Simulation summary

We ran MACE-MPA-0 (machine-learned potential) on Cl substituting for C in Ta2GaC MAX phase (space group P63/mmc) (1 in 8) and found that its substitution energy is 4.0 eV.